Computed values

At the r2SCAN level, Re at the Cu Σ3 (112)[1-10] symmetric tilt GB (fcc) (one solute per 0.63 nm² of GB, occupying the most loosely packed Cu site) (remark: this method missed its lab check) shows an E_seg vs. substitutional solute in bulk Cu (E_seg < 0: segregation favored) of -0.15 eV. According to ωB97X-D3(BJ), the transition state of the gas-phase protolysis NbCp(CO)4 + CH3OH → Nb(CH3O)(CO)4 + CpH (singlet-state reaction) has a length of the developing hydrogen–carbon bond of 1.30 Å and a MBO(H···C) for the bond being formed of 0.59. At the optB88-vdW on rev-vdW-DF2 geometries level, an ordered monolayer of the carboxylic acid C19H38O2 (R-COOH → RCOO* + ½ H2, R = octadecyl) on bare CoSi2(111), ending in a Si-Co-Si trilayer (molecular coverage 4.1 nm⁻², 2 per periodic cell) (remark: not checked against measurements) shows a reaction energy per molecule relative to the uncoated surface and gas-phase molecules (negative = favorable) of -3.28 eV. According to DD-PBE0 on HSE06 geometries, the point defect Rh_i in alpha-aluminium oxide (charge 0, spin 1/2, about C1 symmetry, nucleus: O with 4 Al at 1.91 to 2.06 Å and 1 Rh at 2.26 Å, 2.26 Å from the atom with the most spin) has a ¹⁷O isotropic hyperfine coupling constant of -58.2 MHz, an A_dip(¹⁷O) (A∥ = A_iso + 2A_dip) of -8.87 MHz, a ¹⁷O quadrupole coupling constant of 2.14 MHz and an atomic spin population (Voronoi partitioning) of 0.056 electrons.